{"compound": "AuAg₂In", "space_group": "P3̄m1", "system": "neutral In on the Au site, 36-atom cell, μi = μi(pure element)", "method": "PET-OMAD-S (machine-learned potential)", "defect formation enthalpy ΔHf [eV]": -0.52}
{"compound": "Hg₆SSe₂Te₃", "space_group": "P1", "system": "neutral Te-site vacancy (site 1 of 3), 36-atom cell, μi = μi(pure element)", "method": "DFT (r2SCAN)", "remark": "doubtful: it includes the strain energy of another functional's geometry", "defect formation enthalpy ΔHf [eV]": 1.19}
{"compound": "Al₂S₃", "space_group": "C2/m", "system": "neutral Al on the S site (site 3 of 3), 60-atom host supercell, Al-rich regime", "method": "hybrid DFT (HSE06)", "remark": "doubtful: it includes the strain energy of another functional's geometry", "defect formation enthalpy ΔHf [eV]": 2.25}
{"compound": "GeSi₁₂C₃", "space_group": "P1", "system": "neutral Si-site vacancy (site 9 of 12), 32-atom cell, μi = μi(pure element)", "method": "DFT (LDA)", "remark": "doubtful: it includes the strain energy of another functional's geometry", "defect formation enthalpy ΔHf [eV]": 1.19}